Simulation summary

Q: What does HSE06 give for a substitutional Sn impurity at the Al site (SnAl) in SrAlSi2 (No. 164) (12.5% Sn)?
A: The electronic density of states near the Fermi level (within about 0.4 eV) is 0.142 states/eV per atom.